DFT results

ordered WSe0.5STe0.5 (P1, No. 1) by HISS (remark: doubtful: it includes the strain energy of another functional's geometry) => energy relative to the composition-weighted average of W2S3Te and W2Se3Te in their Cm forms 4.814 meV per atom